Calculated properties

compound; space group; case; method; remark; result
L12 TiCo3; -; -2.4% biaxial strain in the (110) plane; PBEsol; -; net magnetic moment μ 0.09 μ_B/atom
SbSeO; I4/mmm; -; LDA; -; cell volume per atom 18.4 A^3/atom
Fr2MnI5Cl; I4mm; -; PBEsol; -; cell volume per atom 39.1 A^3/atom
Ca2LaTaO6; C2/m; +3.38% shear strain between [100] and [010]; r2SCAN; without LO-TO splitting; ω_max(Γ) 775 1/cm
TeSeO6; R-3; +1.2% uniaxial strain along [0001]; r2SCAN; -; static dielectric constant 17.4
Ta5VCN5; P3m1; -; LDA; doubtful: it includes the strain energy of another functional's geometry; enthalpy of formation -1.33 eV/atom
Al3B2As5; R3m; +2.4% biaxial strain in the (10-10) plane; HSE06; without LO-TO splitting; ω_max(Γ) 650 1/cm
ordered Mg0.5Zn0.5S; R3m; -; PBEsol; -; cell volume per atom 20.8 A^3/atom
Ca4Sc2Ga4O13; I-42m; -; SevenNet-l3i5 (machine-learned potential); -; "arithmetic mean of the Voigt and Reuss shear moduli 23.10 GPa; E_Hill 62.98 GPa; maximum phonon frequency at Γ (simulation cell) 690.2 1/cm; energy of mixing ΔE_mix (reference states: Ca4Sc6O13 and Ca4Ga6O13, both in space group I-43m) 2.330 meV per atom; Voigt-Reuss-Hill Poisson ratio ν_VRH 0.363; polycrystalline longitudinal sound velocity 5.857 km s⁻¹"
Ca4Co2NiPtN4; Fmmm; -; HSE06; -; "polycrystalline longitudinal sound velocity 6.077 km s⁻¹; polycrystalline transverse sound velocity 3.341 km s⁻¹; elastic Debye temperature θD 449.0 K"
Ag2SbAlTe4; I-4; -; PBEsol+D3(BJ); -; cell volume per atom 31.8 A^3/atom
InB2AlN4; I-4; -; PBEsol; -; "directional harmonic mean hole mass ⟨1/mh*⟩⁻¹ 1.202 m0; arithmetic mean of the Voigt and Reuss shear moduli 147.6 GPa; E_Hill 369.4 GPa; elastic modulus C11 451.0 GPa; elastic modulus C12 153.3 GPa"
Sc2ZrIn; P4/mmm; -; r2SCAN; -; calculated bandgap 0.00 eV
La4N3; Pm-3m; -; PET-MAD-S 1.6 (machine-learned potential); -; lowest zone-center optical phonon frequency (negative if imaginary) 94.69 1/cm
YGa3N4; Pmm2; on the lattice of InGa3N4; SevenNet-0 (machine-learned potential); -; lowest zone-center optical phonon frequency (negative if imaginary) 96.04 1/cm
Al3BN2P2; P-4m2; +2.4% biaxial strain in the (001) plane, other dimensions held; PET-OMat-S+D3(BJ) (machine-learned potential); -; "strain energy 13.84 meV per atom; mean in-plane stress σ∥ (positive = tensile) 6.963 GPa"